Computed values

Calculations on P42/nmc-phase ZrO2 whose cation sites are 6.25% Mg and whose O sites are 3.12% vacant, the vacancies compensating the dopant (stress-free, one quasi-random Zr30Mg2O62 cell) with r2SCAN+rVV10 yield a V per cation of 33.30 Å³.
Calculations on ZrO2:Sc (Pca2₁, 6.25% cation-site substitution, 1.56% of O sites vacant for charge balance) ((001) film at -2% biaxial strain, one quasi-random Zr30Sc2O63 cell, uniform polarization reversal with oxygen crossing the cation planes, through Pbcm) with r2SCAN+rVV10 (remark: the band's highest image may be no saddle) yield a transition-state volume per cation of 32.74 Å³ and a computed E_g (at the transition state) of 3.46 eV.
With r2SCAN+rVV10, we obtain for In,Nb-codoped polar orthorhombic HfO2 (Pca2₁) with 3.12% In and 3.12% Nb on the cation sites (stress-free, one quasi-random Hf30InNbO64 cell) a V per cation of 33.11 Å³ and a mean polar shift of the anions from ideal fluorite positions of 0.286 Å.
Calculations on La,Ta-codoped polar orthorhombic HfO2 (Pca2₁) with 6.25% La and 6.25% Ta on the cation sites (stress-free, one quasi-random Hf28La2Ta2O64 cell, uniform polarization reversal through the tetragonal structure) with r2SCAN+rVV10 yield a transition-state volume per cation of 33.89 Å³ and a computed E_g (at the transition state) of 4.39 eV.